Relaxed structures from a DFT study of interstitial H near the interface of amorphous Al2O3 on β-Ga2O3(-201)

They can include metastable forms and reference structures, such as a clean host or a free molecule. Learned potentials proposed many of the starting structures, and made any amorphous part.

A periodic cell (Al48Ga60HO162, charge +1), relaxed in r2SCAN:
271
Lattice="10.5862 0 0 0.3246 10.5813 0 0 0 25.3893" pbc="T T T"
Al 0.423 9.988 0.006
Ga 3.63 6.662 0.238
Ga 5.911 8.68 0.162
Ga 9.829 2.268 0.332
Ga 7.754 0.169 0.38
Ga 1.657 4.218 0.498
O 3.344 4.859 0.814
O 5.396 6.946 0.791
O 7.602 9.061 0.971
O 9.541 0.47 1.113
O 0.937 2.643 1.065
O 0.377 5.512 1.088
O 4.737 9.974 1.098
O 6.162 4.047 1.183
O 8.363 6.144 1.159
O 6.627 1.458 1.258
O 3.85 1.929 1.26
O 2.562 7.723 1.266
O 10.451 8.519 1.268
O 1.812 10.448 1.294
O 8.737 3.406 1.354
Ga 6.413 5.89 2.038
Ga 4.309 3.775 2.107
Ga 2.039 1.604 2.246
Ga 1.008 7.204 2.249
Ga 8.658 8.035 2.185
Ga 3.173 9.286 2.182
Ga 5.036 0.805 2.451
Ga 7.238 2.905 2.505
Ga 9.341 4.961 2.492
Ga 10.805 10.118 2.607
O 2.711 3.23 3.135
O 4.902 5.318 3.136
O 7.085 7.373 3.131
O 3.286 0.385 3.301
O 5.478 2.527 3.347
O 9.871 6.733 3.252
O 7.644 4.639 3.367
O 2.051 6.038 3.411
O 4.265 8.187 3.401
O 1.459 8.843 3.392
O 9.226 9.46 3.423
O 0.587 1.078 3.465
O 10.496 3.92 3.537
O 6.444 10.245 3.484
O 8.315 1.76 3.575
Ga 3.755 6.503 3.976
Ga 5.96 8.535 4.026
Ga 1.625 4.373 4.076
Ga 7.772 0.104 4.161
Ga 9.988 2.266 4.163
Ga 9.755 6.876 5.143
Ga 3.194 0.507 5.176
Ga 5.38 2.635 5.221
Ga 7.562 4.757 5.231
Ga 1.376 8.949 5.248
O 4.906 0.934 5.702
O 7.087 3.059 5.741
O 9.278 5.189 5.71
O 0.86 7.264 5.72
O 3.072 9.408 5.732
O 4.221 3.835 5.934
O 1.491 4.479 5.931
O 6.406 5.956 5.938
O 3.664 6.596 5.868
O 8.603 8.051 5.936
O 5.861 8.698 5.897
O 7.688 0.249 5.995
O 2.059 1.711 5.951
O 9.873 2.382 6
O 10.789 10.164 5.967
Ga 0.509 1.123 6.991
Ga 8.113 2.015 7.029
Ga 2.684 3.241 6.978
Ga 10.295 4.133 6.999
Ga 4.857 5.369 6.951
Ga 1.903 6.224 6.964
Ga 7.056 7.476 6.965
Ga 4.1 8.34 6.952
Ga 9.238 9.578 6.989
Ga 6.261 10.469 6.987
O 2.53 7.769 7.948
O 9.329 0.762 8.004
O 6.552 1.431 8.001
O 0.932 2.887 7.993
O 8.736 3.563 8.008
O 3.117 5.005 7.982
O 0.354 5.652 7.992
O 5.287 7.107 7.975
O 7.469 9.211 7.99
O 4.718 9.88 7.971
O 1.559 0.047 8.201
O 3.74 2.17 8.194
O 5.907 4.298 8.201
O 8.097 6.401 8.201
O 10.285 8.505 8.2
Ga 3.251 0.493 8.771
Ga 5.415 2.629 8.801
Ga 7.585 4.746 8.816
Ga 9.786 6.836 8.793
Ga 1.391 8.949 8.773
Ga 5.204 7.217 9.85
Ga 9.234 0.879 9.871
Ga 0.829 3.012 9.862
Ga 3.024 5.11 9.86
Ga 7.382 9.327 9.863
O 0.352 1.321 10.4
O 2.536 3.426 10.402
O 4.717 5.544 10.433
O 6.899 7.643 10.416
O 9.079 9.771 10.403
O 3.16 0.612 10.629
O 8.077 2.083 10.63
O 10.247 4.21 10.611
O 1.866 6.304 10.634
O 4.038 8.414 10.597
O 1.288 9.066 10.627
O 6.224 10.541 10.608
O 5.334 2.735 10.66
O 7.501 4.856 10.681
O 9.697 6.959 10.652
Ga 1.388 0.25 11.637
Ga 2.494 7.837 11.637
Ga 4.682 9.947 11.62
Ga 6.528 1.49 11.652
Ga 3.577 2.368 11.675
Ga 8.712 3.622 11.66
Ga 5.746 4.488 11.723
Ga 0.3 5.729 11.659
Ga 7.925 6.598 11.718
Ga 10.117 8.708 11.668
O 10.742 10.258 12.629
O 4.788 1.128 12.728
O 2.03 1.771 12.654
O 4.176 3.913 12.665
O 6.363 6.027 12.72
O 0.743 7.483 12.739
O 8.56 8.143 12.654
O 2.92 9.579 12.659
O 7.571 0.411 12.84
O 9.771 2.553 12.828
O 6.976 3.238 12.753
O 1.343 4.641 12.832
O 9.161 5.375 12.762
O 5.717 8.872 12.824
O 3.508 6.81 12.924
Ga 9.261 0.879 13.369
Ga 0.872 2.971 13.406
Ga 3.013 5.115 13.427
Ga 7.402 9.321 13.42
Ga 5.197 7.239 13.471
Al 2.854 9.693 14.427
Al 4.764 1.135 14.534
Al 0.651 7.563 14.542
Al 6.96 3.269 14.559
Al 9.189 5.439 14.584
O 4.509 10.091 14.964
O 6.379 1.66 15.072
O 8.604 3.82 15.077
O 0.255 5.902 15.085
O 2.251 8.168 15.116
O 1.362 0.192 15.171
O 9.197 1.023 15.198
O 5.731 4.428 15.221
O 2.949 4.988 15.235
O 7.271 9.389 15.248
O 0.831 2.898 15.251
O 8.06 6.606 15.312
O 5.373 7.296 15.329
O 10.082 8.673 15.279
O 3.607 2.236 15.363
Al 6.481 5.983 15.879
Al 1.94 1.667 15.996
Al 4.124 3.832 16.07
Al 10.506 10.269 16.138
Al 9.675 2.666 16.21
Al 5.637 8.985 16.165
Al 7.367 0.62 16.353
Al 1.4 5.055 16.38
Al 8.541 8.292 16.355
Al 2.429 8.223 16.904
O 5.71 0.049 17.136
O 7.994 2.26 17.129
O 8.905 10.003 17.064
O 0.132 1.296 17.18
O 10.502 4.128 17.18
O 1.6 6.693 17.31
O 4.012 8.973 17.271
O 2.685 4.106 17.387
O 6.91 5.241 17.42
O 6.837 8.065 17.372
O 1.103 9.322 17.447
O 2.666 0.964 17.544
O 5.124 3.463 17.718
O 9.375 7.134 17.652
Al 4.149 0.076 17.925
Al 6.997 3.403 18.122
Al 1.158 0.309 18.227
Al 8.195 5.984 18.335
Al 0.386 7.361 18.545
H 9.251 1.163 18.746
Al 3.819 4.162 18.684
Al 10.227 4.133 18.899
O 8.472 4.306 19.018
Al 6.739 8.377 19.098
O 6.532 2.033 19.441
O 0.197 5.748 19.537
O 4.227 5.596 19.63
O 2.225 7.942 19.582
O 4.336 0.49 19.692
O 9.146 1.129 19.714
O 7.586 6.904 19.737
O 5.039 8.438 19.718
O 1.077 0.142 19.926
O 0.472 2.932 19.885
O 10.396 8.475 19.868
O 7.703 9.659 19.891
O 3.409 3.045 20.005
Al 3.736 7.231 20.016
Al 7.493 0.833 20.223
Al 4.988 2.199 20.354
Al 1.343 9.034 20.765
Al 4.404 9.756 20.818
Al 10.592 1.343 20.893
Al 1.898 3.161 20.863
Al 9.185 9.202 20.864
O 5.716 3.786 21.073
Al 0.331 5.866 21.281
Al 4.973 5.369 21.38
Al 7.95 6.473 21.409
O 1.64 4.714 21.732
O 4.088 6.965 21.742
O 9.242 5.284 21.837
O 2.885 9.489 21.774
O 10.338 10.307 21.778
O 1.556 1.838 21.945
O 7.568 0.5 22.046
O 5.117 1.575 22.038
O 0.876 7.392 21.988
O 8.593 8.017 22.034
O 6.375 6.288 22.077
O 5.532 9.4 22.12
O 9.488 2.29 22.187
Al 5.995 0.234 22.797
Al 5.532 3.237 22.84
Al 5.444 7.698 22.833
Al 8.871 3.793 22.903
O 4.254 4.547 22.868
Al 9.141 0.753 23.155
Al 2.595 4.796 23.245
O 7.169 3.766 23.51
Al 3.063 9.447 23.576
Al 1.707 1.736 23.689
Al 0.938 7.408 23.736
Al 8.551 8.233 23.809
O 6.838 7.955 24.022
O 3.033 0.561 24.123
O 2.026 3.414 24.173
O 2.144 6.19 24.232
O 4.22 8.197 24.182
O 1.453 9.01 24.221
O 0.179 1.029 24.291
O 9.839 7.047 24.273
O 9.245 9.802 24.254
O 5.267 2.45 24.448
O 9.752 4.161 24.4
O 6.199 10.542 24.526
O 8.22 1.708 24.63
Al 4.464 1.002 25.194
Al 6.821 2.936 25.187
Al 9.572 5.645 25.325

A periodic cell (Al48Ga60HO162, charge +2, net moment 1 μB), relaxed in r2SCAN:
271
Lattice="10.5862 0 0 0.3246 10.5813 0 0 0 25.3893" pbc="T T T"
Al 0.436 9.94 0.021
Ga 5.936 8.683 0.139
Ga 3.654 6.656 0.229
Ga 9.856 2.255 0.336
Ga 7.8 0.15 0.424
Ga 1.677 4.216 0.474
O 3.366 4.851 0.812
O 5.426 6.94 0.785
O 7.606 9.057 0.997
O 0.965 2.644 1.072
O 0.388 5.497 1.079
O 4.747 9.957 1.1
O 9.57 0.465 1.153
O 3.866 1.912 1.245
O 6.183 4.024 1.169
O 8.375 6.126 1.162
O 6.639 1.442 1.258
O 2.586 7.701 1.277
O 10.472 8.491 1.297
O 1.829 10.428 1.306
O 8.777 3.389 1.38
Ga 6.446 5.88 2.023
Ga 4.328 3.761 2.094
Ga 2.061 1.596 2.239
Ga 8.681 8.022 2.188
Ga 3.192 9.277 2.178
Ga 1.024 7.188 2.254
Ga 5.051 0.796 2.434
Ga 7.257 2.899 2.496
Ga 9.366 4.946 2.49
Ga 10.829 10.112 2.624
O 2.74 3.218 3.147
O 4.922 5.316 3.126
O 7.104 7.366 3.142
O 3.303 0.383 3.301
O 5.492 2.526 3.34
O 9.885 6.718 3.259
O 7.655 4.637 3.362
O 2.065 6.031 3.424
O 4.277 8.186 3.412
O 1.478 8.833 3.404
O 9.244 9.45 3.441
O 0.613 1.073 3.483
O 6.453 10.249 3.493
O 8.323 1.761 3.589
O 10.512 3.919 3.558
Ga 3.771 6.5 3.971
Ga 5.975 8.536 4.021
Ga 1.646 4.361 4.076
Ga 7.784 0.101 4.161
Ga 10.001 2.261 4.16
Ga 9.76 6.881 5.14
Ga 3.197 0.519 5.165
Ga 5.381 2.646 5.206
Ga 7.564 4.767 5.219
Ga 1.384 8.955 5.251
O 4.902 0.953 5.713
O 7.082 3.076 5.749
O 9.273 5.203 5.724
O 0.859 7.276 5.737
O 3.074 9.427 5.748
O 4.226 3.846 5.938
O 1.494 4.488 5.937
O 6.412 5.966 5.942
O 3.669 6.607 5.871
O 8.613 8.059 5.946
O 5.866 8.711 5.9
O 7.691 0.259 5.999
O 2.064 1.719 5.962
O 9.874 2.39 6.003
O 10.796 10.169 5.978
Ga 4.857 5.385 6.946
Ga 4.105 8.353 6.948
Ga 0.509 1.136 6.989
Ga 8.113 2.028 7.02
Ga 2.684 3.256 6.976
Ga 10.296 4.144 6.993
Ga 1.906 6.235 6.962
Ga 7.058 7.492 6.96
Ga 9.24 9.591 6.989
Ga 6.262 10.484 6.979
O 9.327 0.777 8.007
O 6.554 1.445 8.009
O 0.928 2.902 7.997
O 8.738 3.574 8.018
O 3.115 5.024 7.988
O 0.356 5.662 8.008
O 5.288 7.127 7.977
O 2.535 7.781 7.962
O 7.47 9.23 7.991
O 4.723 9.893 7.983
O 1.549 0.068 8.221
O 3.73 2.195 8.207
O 5.901 4.325 8.21
O 8.092 6.429 8.217
O 10.278 8.528 8.225
Ga 3.248 0.51 8.764
Ga 5.412 2.65 8.789
Ga 7.585 4.765 8.806
Ga 9.787 6.851 8.797
Ga 1.392 8.963 8.778
Ga 5.194 7.254 9.843
Ga 9.224 0.907 9.862
Ga 0.811 3.042 9.856
Ga 3.002 5.152 9.856
Ga 7.375 9.359 9.853
O 0.331 1.357 10.422
O 2.512 3.469 10.411
O 4.694 5.587 10.437
O 6.883 7.684 10.431
O 9.064 9.807 10.427
O 3.142 0.642 10.627
O 8.069 2.111 10.635
O 10.239 4.238 10.633
O 4.028 8.442 10.616
O 1.28 9.094 10.641
O 6.216 10.569 10.611
O 5.318 2.774 10.653
O 7.493 4.894 10.675
O 1.85 6.338 10.664
O 9.687 6.989 10.665
Ga 1.382 0.28 11.634
Ga 6.51 1.528 11.633
Ga 4.666 9.985 11.614
Ga 3.556 2.412 11.659
Ga 8.692 3.657 11.655
Ga 5.724 4.53 11.705
Ga 0.284 5.762 11.681
Ga 7.916 6.628 11.711
Ga 2.48 7.873 11.659
Ga 10.112 8.734 11.668
O 4.763 1.171 12.702
O 2.017 1.805 12.662
O 6.957 3.296 12.732
O 4.157 3.954 12.671
O 6.351 6.066 12.716
O 8.555 8.171 12.675
O 2.91 9.62 12.679
O 10.74 10.281 12.65
O 9.142 5.412 12.779
O 0.713 7.533 12.78
O 5.693 8.925 12.847
O 7.542 0.458 12.852
O 9.734 2.592 12.854
O 1.317 4.683 12.867
O 3.485 6.852 12.949
Ga 9.247 0.905 13.34
Ga 0.848 3.003 13.398
Ga 2.994 5.154 13.446
Ga 7.387 9.354 13.397
Ga 5.183 7.274 13.458
Al 2.838 9.745 14.445
Al 4.712 1.222 14.489
Al 6.917 3.38 14.52
Al 9.169 5.491 14.597
Al 0.599 7.639 14.584
O 6.331 1.758 15.005
O 4.497 10.181 14.986
O 8.567 3.869 15.1
O 0.219 5.975 15.123
O 2.206 8.238 15.147
O 1.342 0.25 15.198
O 9.129 0.994 15.196
O 0.77 2.906 15.245
O 5.7 4.527 15.2
O 3.578 2.325 15.332
O 2.914 5.061 15.262
O 8.048 6.679 15.325
O 5.369 7.379 15.314
O 7.29 9.501 15.25
O 10.029 8.755 15.396
Al 6.46 6.063 15.899
Al 1.946 1.745 15.988
Al 7.378 0.665 16.056
Al 4.1 3.913 16.076
Al 9.667 2.735 16.216
Al 5.617 9.044 16.165
Al 10.536 10.345 16.176
Al 1.382 5.141 16.427
Al 8.5 8.293 16.415
Al 2.402 8.28 16.935
O 7.975 2.222 17.108
O 5.765 0.12 17.169
O 0.101 1.34 17.207
O 10.486 4.174 17.193
O 8.758 10.181 17.22
O 3.998 9.051 17.263
O 2.644 4.128 17.404
O 6.935 5.265 17.396
O 1.565 6.761 17.351
O 6.791 8.091 17.353
O 2.678 1.043 17.531
O 1.088 9.408 17.466
O 5.1 3.539 17.656
O 9.347 7.199 17.703
Al 4.157 0.137 17.922
Al 6.97 3.429 18.088
Al 1.196 0.378 18.243
Al 8.214 5.971 18.356
Al 7.622 0.548 18.696
Al 3.798 4.115 18.704
Al 0.369 7.423 18.655
H 9.667 1.271 18.756
Al 10.22 4.146 18.922
O 8.464 4.281 18.991
Al 6.64 8.289 19.116
O 6.559 1.949 19.187
O 9.159 1.054 19.565
O 10.711 5.783 19.567
O 2.081 7.929 19.64
O 4.349 0.442 19.681
O 4.145 5.563 19.652
O 7.509 6.839 19.733
O 4.931 8.35 19.714
O 7.601 9.665 19.719
O 1.085 0.186 19.928
O 0.47 2.929 19.883
O 10.261 8.606 19.924
O 3.473 2.951 20.003
Al 3.599 7.184 20.096
Al 5.164 2.083 20.305
Al 1.941 3.111 20.843
Al 4.395 9.711 20.808
Al 10.529 1.353 20.915
Al 1.22 9.113 20.862
O 5.785 3.73 20.989
Al 8.965 9.466 20.983
Al 4.988 5.308 21.343
Al 0.315 5.833 21.317
Al 7.954 6.451 21.406
O 1.657 4.688 21.696
O 9.229 5.233 21.84
O 4.058 6.879 21.788
O 2.878 9.46 21.769
O 10.482 10.294 21.807
O 5.351 1.489 21.995
O 1.539 1.835 21.95
O 0.851 7.37 21.997
O 8.609 7.989 21.984
O 6.371 6.238 22.073
O 5.528 9.316 22.088
O 9.443 2.214 22.197
O 8.094 10.577 22.258
Al 6.119 0.083 22.755
Al 5.586 3.148 22.791
O 4.266 4.416 22.776
Al 5.448 7.642 22.835
Al 8.866 3.737 22.901
Al 9.2 0.663 23.212
Al 2.63 4.766 23.205
O 7.175 3.712 23.505
Al 3.081 9.418 23.571
Al 1.718 1.721 23.689
Al 0.955 7.375 23.745
Al 8.596 8.231 23.764
O 6.878 7.942 24.004
O 3.038 0.538 24.104
O 2.042 3.404 24.161
O 2.176 6.153 24.212
O 4.241 8.165 24.187
O 1.492 8.967 24.242
O 0.203 1.02 24.32
O 9.851 7.003 24.257
O 5.259 2.418 24.427
O 9.749 4.115 24.403
O 9.388 9.715 24.357
O 6.185 10.499 24.504
O 8.232 1.654 24.648
Al 4.47 0.968 25.164
Al 6.811 2.884 25.175
Al 9.573 5.614 25.316

A periodic cell (Al48Ga60HO162, charge -1), relaxed in r2SCAN:
271
Lattice="10.5862 0 0 0.3246 10.5813 0 0 0 25.3893" pbc="T T T"
Al 0.459 9.923 0.031
Ga 5.964 8.656 0.123
Ga 3.675 6.642 0.218
Ga 9.878 2.253 0.335
Ga 7.84 0.12 0.43
Ga 1.687 4.234 0.41
O 3.377 4.838 0.829
O 5.443 6.924 0.808
O 7.597 9.056 1.046
O 0.988 2.671 1.083
O 0.384 5.497 1.082
O 4.755 9.93 1.115
O 9.596 0.459 1.19
O 3.878 1.892 1.238
O 6.208 3.991 1.153
O 8.371 6.111 1.186
O 6.649 1.402 1.277
O 2.61 7.671 1.299
O 10.487 8.479 1.328
O 1.849 10.417 1.322
O 8.828 3.37 1.434
Ga 6.464 5.868 2.031
Ga 4.341 3.745 2.085
Ga 2.078 1.594 2.223
Ga 8.691 8.012 2.194
Ga 3.211 9.261 2.175
Ga 1.038 7.171 2.253
Ga 5.071 0.777 2.419
Ga 7.273 2.882 2.477
Ga 9.389 4.931 2.493
Ga 10.846 10.102 2.633
O 4.943 5.292 3.136
O 2.772 3.193 3.174
O 7.126 7.349 3.175
O 3.319 0.378 3.303
O 5.506 2.517 3.335
O 9.897 6.707 3.269
O 7.664 4.627 3.364
O 2.077 6.019 3.435
O 4.291 8.177 3.426
O 1.494 8.826 3.416
O 0.634 1.069 3.492
O 9.261 9.438 3.465
O 6.457 10.245 3.518
O 8.328 1.757 3.607
O 10.531 3.92 3.585
Ga 3.79 6.485 3.96
Ga 5.99 8.526 4.025
Ga 1.671 4.344 4.077
Ga 7.796 0.093 4.162
Ga 10.013 2.255 4.152
Ga 9.756 6.897 5.139
Ga 3.197 0.538 5.157
Ga 5.38 2.663 5.192
Ga 7.559 4.784 5.211
Ga 1.387 8.969 5.256
O 4.9 0.973 5.718
O 9.268 5.22 5.726
O 0.855 7.291 5.741
O 7.077 3.095 5.75
O 3.074 9.448 5.752
O 4.228 3.86 5.939
O 1.502 4.501 5.938
O 6.412 5.983 5.946
O 3.671 6.618 5.867
O 5.867 8.724 5.905
O 7.692 0.274 5.999
O 2.068 1.736 5.964
O 9.878 2.403 5.998
O 8.612 8.075 5.95
O 10.798 10.186 5.98
Ga 4.107 8.371 6.945
Ga 0.512 1.154 6.993
Ga 8.114 2.046 7.011
Ga 2.687 3.271 6.983
Ga 10.299 4.16 6.985
Ga 4.857 5.402 6.951
Ga 1.909 6.25 6.957
Ga 7.058 7.51 6.969
Ga 9.24 9.609 6.994
Ga 6.262 10.503 6.978
O 9.327 0.8 8.003
O 6.556 1.466 8.005
O 0.929 2.923 7.996
O 8.74 3.591 8.007
O 3.115 5.046 7.989
O 0.357 5.68 7.998
O 5.284 7.148 7.979
O 2.534 7.801 7.954
O 7.468 9.254 7.992
O 4.723 9.912 7.981
O 1.557 0.082 8.21
O 3.737 2.208 8.203
O 5.905 4.338 8.202
O 8.1 6.441 8.203
O 10.286 8.543 8.21
Ga 3.25 0.527 8.772
Ga 5.415 2.667 8.793
Ga 7.588 4.782 8.8
Ga 9.79 6.87 8.792
Ga 1.393 8.982 8.781
Ga 9.209 0.956 9.861
Ga 0.806 3.088 9.86
Ga 2.989 5.201 9.864
Ga 5.174 7.303 9.852
Ga 7.354 9.412 9.858
O 0.324 1.397 10.394
O 2.512 3.51 10.394
O 4.687 5.627 10.422
O 6.877 7.724 10.399
O 9.052 9.851 10.401
O 5.864 0.048 10.589
O 3.126 0.684 10.624
O 8.058 2.161 10.627
O 5.308 2.815 10.65
O 10.233 4.296 10.608
O 1.834 6.406 10.637
O 9.678 7.039 10.647
O 4.005 8.498 10.608
O 1.256 9.143 10.631
O 7.487 4.93 10.657
Ga 1.358 0.336 11.636
Ga 6.491 1.577 11.646
Ga 4.648 10.039 11.634
Ga 3.545 2.458 11.67
Ga 8.691 3.714 11.656
Ga 5.721 4.57 11.703
Ga 0.277 5.823 11.679
Ga 7.907 6.682 11.694
Ga 2.457 7.931 11.674
Ga 10.094 8.793 11.664
O 1.993 1.869 12.635
O 8.538 8.228 12.645
O 10.702 10.354 12.632
O 4.736 1.205 12.704
O 6.958 3.336 12.724
O 4.152 4.003 12.66
O 9.14 5.471 12.739
O 6.343 6.112 12.671
O 2.857 9.668 12.671
O 7.531 0.489 12.813
O 9.766 2.646 12.814
O 1.347 4.748 12.821
O 0.688 7.602 12.777
O 5.711 8.947 12.788
O 3.487 6.892 12.923
Ga 9.209 0.989 13.328
Ga 0.865 3.081 13.416
Ga 5.186 7.316 13.446
Ga 7.381 9.397 13.42
Ga 3.005 5.206 13.469
Al 4.659 1.212 14.527
Al 6.926 3.421 14.537
Al 2.767 9.806 14.456
Al 9.151 5.571 14.572
Al 0.546 7.717 14.608
O 4.44 10.144 14.878
O 6.284 1.805 14.951
O 8.587 3.94 15.009
O 0.203 6.038 15.079
O 2.174 8.268 15.125
O 1.305 0.369 15.173
O 9.099 1.112 15.169
O 0.842 3.182 15.238
O 5.725 4.576 15.2
O 7.244 9.54 15.239
O 2.971 5.085 15.278
O 8.041 6.757 15.27
O 5.356 7.389 15.276
O 3.553 2.32 15.359
O 10.012 8.901 15.387
Al 6.498 6.141 15.933
Al 4.141 3.897 16.042
Al 10.583 10.568 15.967
Al 5.584 9.073 16.121
Al 7.156 0.789 16.202
Al 1.879 1.924 16.214
Al 9.614 2.842 16.228
Al 1.334 5.021 16.35
Al 8.474 8.451 16.488
Al 2.556 8.036 16.881
O 5.485 0.215 16.959
O 7.908 2.397 16.975
O 0.238 1.661 17.087
O 10.363 4.293 17.187
O 4.083 8.907 17.205
O 2.566 3.858 17.328
O 1.704 6.536 17.325
O 6.746 8.077 17.32
O 8.337 10.274 17.325
O 7.041 5.294 17.374
O 2.53 0.855 17.55
H 10.391 10.222 17.519
O 5.097 3.617 17.64
O 9.383 7.296 17.659
O 1.443 8.978 17.78
Al 4.015 0.027 17.903
Al 6.979 3.472 18.092
Al 0.928 0.155 18.186
Al 8.366 5.965 18.34
Al 0.488 7.532 18.617
Al 3.726 4.032 18.665
Al 7.667 0.465 18.918
Al 10.192 4.087 18.927
O 8.441 4.238 19.029
O 6.56 1.899 19.116
Al 6.598 8.195 19.104
O 10.626 5.754 19.516
O 4.359 0.341 19.652
O 4.115 5.45 19.669
O 7.53 6.777 19.689
O 4.886 8.224 19.735
O 2.033 7.685 19.847
O 7.45 9.561 19.801
O 1.071 0.127 19.913
O 0.414 2.866 19.89
O 10.279 8.556 19.943
O 9.034 0.646 19.957
O 3.457 2.858 19.962
Al 3.582 7.055 20.17
Al 5.168 1.998 20.257
Al 1.912 3.023 20.804
Al 4.391 9.625 20.792
Al 10.491 1.228 20.862
Al 1.195 9.062 20.876
Al 9.034 9.541 20.886
O 5.799 3.636 20.973
Al 5.028 5.208 21.335
Al 0.335 5.837 21.251
Al 8 6.449 21.365
O 1.669 4.644 21.633
O 9.252 5.207 21.842
O 2.892 9.391 21.78
O 1.571 1.78 21.946
O 4.078 6.755 21.851
O 8.623 7.985 21.944
O 10.582 10.208 21.947
O 5.37 1.4 21.963
O 6.411 6.182 22.037
O 0.833 7.295 22.078
O 5.508 9.241 22.102
O 9.483 2.173 22.25
O 8.12 10.486 22.37
Al 6.452 10.58 22.746
Al 5.599 3.06 22.751
O 4.28 4.33 22.769
Al 5.48 7.564 22.83
Al 8.888 3.711 22.883
Al 2.64 4.739 23.139
Al 9.254 0.61 23.212
O 7.182 3.656 23.483
Al 3.086 9.363 23.562
Al 1.728 1.687 23.664
Al 8.608 8.26 23.683
Al 0.942 7.325 23.787
O 6.901 7.901 24.007
O 3.036 0.488 24.111
O 2.044 3.382 24.132
O 2.166 6.076 24.242
O 4.247 8.099 24.202
O 9.828 7.014 24.294
O 1.517 8.91 24.295
O 0.232 1.003 24.369
O 5.268 2.359 24.407
O 9.73 4.104 24.426
O 9.405 9.696 24.428
O 6.167 10.442 24.506
O 8.249 1.645 24.699
Al 4.47 0.926 25.149
Al 6.809 2.844 25.136
Al 9.553 5.615 25.316
